Computed values

* CuGeSbO5 (space group C2/c, no. 15): DFT (r2SCAN) stiffness matrix element C44 56.5 GPa, stiffness matrix element C55 79.5 GPa, stiffness matrix element C66 54.0 GPa, stiffness matrix element C15 42.5 GPa, stiffness matrix element C25 45.5 GPa, stiffness matrix element C35 -3.2 GPa
* Ba3C2N4 (space group Immm, no. 71): DFT (r2SCAN) stiffness matrix element C44 25.9 GPa, stiffness matrix element C55 24.6 GPa, stiffness matrix element C66 28.1 GPa
* Co4ScP2 (space group P4_2/mnm, no. 136): DFT (r2SCAN) stiffness matrix element C11 297 GPa, stiffness matrix element C12 159 GPa, stiffness matrix element C13 115 GPa, stiffness matrix element C33 337 GPa, stiffness matrix element C44 109 GPa, stiffness matrix element C66 129 GPa
* PtBaO2 (space group Cmcm, no. 63): DFT (r2SCAN) (remark: elastically unstable) stiffness matrix element C44 12.4 GPa, stiffness matrix element C55 -23.8 GPa, stiffness matrix element C66 38.3 GPa
* MgCrO4·5H2O (space group P-1, no. 2): r2SCAN+rVV10 stiffness matrix element C44 15.8 GPa, stiffness matrix element C55 23.1 GPa, stiffness matrix element C66 21.6 GPa, stiffness matrix element C14 -0.2 GPa, stiffness matrix element C15 -0.9 GPa, stiffness matrix element C16 1.8 GPa
* CaSO3 (space group P21/m): DFT (r2SCAN) stiffness matrix element C11 160 GPa, stiffness matrix element C12 44.4 GPa, stiffness matrix element C13 44.7 GPa, stiffness matrix element C22 149 GPa, stiffness matrix element C23 33.1 GPa, stiffness matrix element C33 128 GPa
* MoNaSbO5 (space group P2_1/c, no. 14): DFT (r2SCAN) stiffness matrix element C44 23.8 GPa, stiffness matrix element C55 15.2 GPa, stiffness matrix element C66 27.1 GPa, stiffness matrix element C15 2.8 GPa, stiffness matrix element C25 8.8 GPa, stiffness matrix element C35 -4.5 GPa
* Fe2Sr2As2N (space group C2/m, no. 12): DFT (r2SCAN) stiffness matrix element C11 148 GPa, stiffness matrix element C12 24.7 GPa, stiffness matrix element C13 35.7 GPa, stiffness matrix element C22 125 GPa, stiffness matrix element C23 44.1 GPa, stiffness matrix element C33 91.4 GPa